Computed values

compound	symmetry	case	functional	remark	result	observed
AgSbSeTe	P3m1	(11-20) surface, 8.5 Å film	HSE06@PBE	-	calculated minimum direct band gap 1.531 eV	-
polar orthorhombic zirconia	-	(100) facet, slab thickness = 5.3 Å	HSE06@PBE	-	calculated energy band gap 5.62 eV	bulk ZrO2 (phase not stated): band gap 5.8 eV
Sr2TiZrO6	P4/mcc	-	MACE-MPA-0 (machine-learned potential)	-	E_f -3.32 eV atom⁻¹	-
titanium monohydride	Fm3̄m, no. 225	neutral interstitial H (Hᵢ), H-rich case, periodic cell with 54 atoms	DFT-PBEsol	-	defect formation energy -0.49 eV	-
BiSbTe₃	R3m, no. 160	2D sheet, 3-layer	PBE+D3(BJ)	-	calculated energy band gap 0.33 eV	-
TiVSi4	Amm2	-	MACE-MPA-0 (machine-learned potential)	-	VRH shear modulus G 89.12 GPa; aggregate Young's modulus Y (VRH) 216.4 GPa	-
Ca₃Cu₂O₄Cl₂	I4/mmm, no. 139	(101) facet, slab thickness = 3.8 Å	DFT-r2SCAN	-	work function 5.27 eV	-
β-MoSi2	P6222	(11-20) surface, 3.8 Å film	DFT-PBE	doubtful: it includes the strain energy of another functional's geometry	surface energy γ 2.11 J m-2	-
AgInSn	Cm, no. 8	(010) facet, slab thickness = 4.3 Å	DFT-PBE	-	work function 4.05 eV	-
BiSb₃Te₆	-	neutral vacant Te site (Va_Te) (site 6 of 6) in a sheet, calculated in a cell of 20 atoms	SCAN	doubtful	IP 4.72 eV	-
9R Li	R-3m	neutral Li vacancy (site 1 of 2), 48-atom cell, from the pure elements	MEAM (force field)	-	defect formation energy 0.49 eV	-
chalcopyrite copper aluminum diselenide	-	(110) facet, slab thickness = 4.0 Å	RPBE	-	calculated energy band gap 2.63 eV	bulk CuAlSe2 (I-42d): band gap 2.67 eV (direct)